DFT results

formula; symmetry; system; theory; result
BaSrScFeO6; F-43m; -; PBEsol+DMFT; "highest long-lived on-site d-electron moment in the paramagnetic (PM) phase 2.887 μ_B; largest instantaneous d-shell magnetic moment 3.146 μ_B"
FePt2Ga; I4/mmm; -2% uniaxial strain along [001]; PBEsol+DMFT; "highest long-lived on-site d-electron moment in the paramagnetic (PM) phase 2.702 μ_B; largest instantaneous d-shell magnetic moment 2.854 μ_B"
Ru3Ag2NiAl2; P4/mmm; -; PBEsol+DMFT; "highest long-lived on-site d-electron moment in the paramagnetic (PM) phase 0.692 μ_B; largest instantaneous d-shell magnetic moment 1.711 μ_B; quasiparticle mass enhancement 1.439"
MnPd6Au2; C2/m; -; PBEsol+DMFT; "highest long-lived on-site d-electron moment in the paramagnetic (PM) phase 4.128 μ_B; largest instantaneous d-shell magnetic moment 4.204 μ_B"
Mn6SiGeC2; I-42m; +2% biaxial strain in the (001) plane; PBEsol+DMFT; "highest long-lived on-site d-electron moment in the paramagnetic (PM) phase 2.171 μ_B; largest instantaneous d-shell magnetic moment 2.791 μ_B"
NiAg2; C2/m; at 16 GPa; PBEsol+DMFT; "highest long-lived on-site d-electron moment in the paramagnetic (PM) phase 0.289 μ_B; largest instantaneous d-shell magnetic moment 0.987 μ_B; quasiparticle mass enhancement 2.028"
Ag2CoSnS4; I-4; -; PBEsol+DMFT; "highest long-lived on-site d-electron moment in the paramagnetic (PM) phase 2.681 μ_B; largest instantaneous d-shell magnetic moment 2.761 μ_B"
GaCoF6; R-3; -0.75% uniaxial strain along [0001]; PBEsol+DMFT; "highest long-lived on-site d-electron moment in the paramagnetic (PM) phase 3.819 μ_B; largest instantaneous d-shell magnetic moment 3.840 μ_B"
CuClI; P-1; +0.75% uniaxial strain along [100]; PBEsol+DMFT; "highest long-lived on-site d-electron moment in the paramagnetic (PM) phase 0.014 μ_B; largest instantaneous d-shell magnetic moment 0.303 μ_B; quasiparticle mass enhancement 1.003"
Ni3In2Bi; P6/mmm; -; PBEsol+DMFT; "highest long-lived on-site d-electron moment in the paramagnetic (PM) phase 0.070 μ_B; largest instantaneous d-shell magnetic moment 0.966 μ_B; quasiparticle mass enhancement 1.286"
LiTiRhPb; F-43m; -; PBEsol+DMFT; "highest long-lived on-site d-electron moment in the paramagnetic (PM) phase 0.035 μ_B; largest instantaneous d-shell magnetic moment 1.639 μ_B"
RbMnP; P4/nmm; -; PBEsol+DMFT; "highest long-lived on-site d-electron moment in the paramagnetic (PM) phase 1.859 μ_B; largest instantaneous d-shell magnetic moment 2.567 μ_B"
TiTaCo; Fmmm; -; PBEsol+DMFT; "highest long-lived on-site d-electron moment in the paramagnetic (PM) phase 0.160 μ_B; largest instantaneous d-shell magnetic moment 1.621 μ_B; quasiparticle mass enhancement 1.180"
FeIr3; Pm-3m; -; PBEsol+DMFT; "highest long-lived on-site d-electron moment in the paramagnetic (PM) phase 1.110 μ_B; largest instantaneous d-shell magnetic moment 2.166 μ_B; quasiparticle mass enhancement 1.570"
ScNb2O6; P21; -; PBEsol+DMFT; "highest long-lived on-site d-electron moment in the paramagnetic (PM) phase 0.226 μ_B; largest instantaneous d-shell magnetic moment 1.413 μ_B; quasiparticle mass enhancement 1.274"
CuBeSe2; I-42d; +1% uniaxial strain along [110], other dimensions held; PBEsol+DMFT; "highest long-lived on-site d-electron moment in the paramagnetic (PM) phase 0.035 μ_B; largest instantaneous d-shell magnetic moment 0.452 μ_B; quasiparticle mass enhancement 1.018"
Mn2Co4AlGe; P4/mmm; +3% uniaxial strain along [001], other dimensions held; PBEsol+DMFT; "highest long-lived on-site d-electron moment in the paramagnetic (PM) phase 3.413 μ_B; largest instantaneous d-shell magnetic moment 3.596 μ_B"
MoSeTe; P3m1; on the lattice of MnSeTe; PBEsol+DMFT; "highest long-lived on-site d-electron moment in the paramagnetic (PM) phase 0.570 μ_B; largest instantaneous d-shell magnetic moment 1.986 μ_B; quasiparticle mass enhancement 1.439"
TiWMoCo; Imm2; -; PBEsol+DMFT; "highest long-lived on-site d-electron moment in the paramagnetic (PM) phase 0.630 μ_B; largest instantaneous d-shell magnetic moment 1.737 μ_B; quasiparticle mass enhancement 1.586"
Y6FeSb2; P-62m; -; PBEsol+DMFT; "highest long-lived on-site d-electron moment in the paramagnetic (PM) phase 0.478 μ_B; largest instantaneous d-shell magnetic moment 1.920 μ_B; quasiparticle mass enhancement 1.117"
Y2MnNi4As3; P-4m2; -; PBEsol+DMFT; "highest long-lived on-site d-electron moment in the paramagnetic (PM) phase 3.472 μ_B; largest instantaneous d-shell magnetic moment 3.635 μ_B"
MnCr2GeS6; R3; R3 order with 100% unlike pairs; PBEsol+DMFT; "highest long-lived on-site d-electron moment in the paramagnetic (PM) phase 4.353 μ_B; largest instantaneous d-shell magnetic moment 4.414 μ_B"
Fe8Ag; I4/mmm; -3.6% biaxial strain in the (001) plane; PBEsol+DMFT; "highest long-lived on-site d-electron moment in the paramagnetic (PM) phase 1.803 μ_B; largest instantaneous d-shell magnetic moment 2.366 μ_B"
SrRhNiBiSb; P4/nmm; -; PBEsol+DMFT; "highest long-lived on-site d-electron moment in the paramagnetic (PM) phase 0.122 μ_B; largest instantaneous d-shell magnetic moment 1.131 μ_B; quasiparticle mass enhancement 1.173"
Ni2Au; P-3m1; -; PBEsol+DMFT; "highest long-lived on-site d-electron moment in the paramagnetic (PM) phase 0.431 μ_B; largest instantaneous d-shell magnetic moment 1.035 μ_B; quasiparticle mass enhancement 3.008"
Cr8Co; I4/mmm; -2.4% uniaxial strain along [100]; PBEsol+DMFT; "highest long-lived on-site d-electron moment in the paramagnetic (PM) phase 0.746 μ_B; largest instantaneous d-shell magnetic moment 1.955 μ_B; quasiparticle mass enhancement 1.580"
Ru2Co11NiZn2; I4/mmm; +1% biaxial strain in the (001) plane; PBEsol+DMFT; "highest long-lived on-site d-electron moment in the paramagnetic (PM) phase 0.928 μ_B; largest instantaneous d-shell magnetic moment 1.606 μ_B; quasiparticle mass enhancement 2.112"
Tl2RhF6; Fm-3m; -1% uniaxial strain along [110]; PBEsol+DMFT; "highest long-lived on-site d-electron moment in the paramagnetic (PM) phase 0.049 μ_B; largest instantaneous d-shell magnetic moment 0.948 μ_B; quasiparticle mass enhancement 1.011"
B2 CoFe; Pm-3m; -; PBEsol+DMFT; "highest long-lived on-site d-electron moment in the paramagnetic (PM) phase 2.313 μ_B; largest instantaneous d-shell magnetic moment 2.616 μ_B"
LaRuPbSi; P21/m; +1% uniaxial strain along [010]; PBEsol+DMFT; "highest long-lived on-site d-electron moment in the paramagnetic (PM) phase 0.078 μ_B; largest instantaneous d-shell magnetic moment 1.452 μ_B; quasiparticle mass enhancement 1.057"
BaCuO6I; P-31c; -; PBEsol+DMFT; "highest long-lived on-site d-electron moment in the paramagnetic (PM) phase 1.617 μ_B; largest instantaneous d-shell magnetic moment 1.701 μ_B"
TiAgGa; P63/mmc; +1.5% biaxial strain in the (0001) plane; PBEsol+DMFT; "highest long-lived on-site d-electron moment in the paramagnetic (PM) phase 0.398 μ_B; largest instantaneous d-shell magnetic moment 1.714 μ_B; quasiparticle mass enhancement 1.331"